Simulation summary

Within PBEsol on HSE06 bands + SOC, Ga3AlN4 (space group P3m1) is found to have a hole mobility at 300 K (in the basal plane) of 57.24 cm²/(V s), a hole mobility at 300 K (along c) of 13.55 cm²/(V s), a hole mobility at 300 K (in the strained plane, on average) of 57.24 cm²/(V s) and a hole mobility at 300 K (normal to the strained plane) of 13.55 cm²/(V s).
BaMgRh2N2 (space group P4/mmm) was studied in HSE12s (remark: without LO-TO splitting), where its highest zone-center phonon equals 872 cm⁻¹.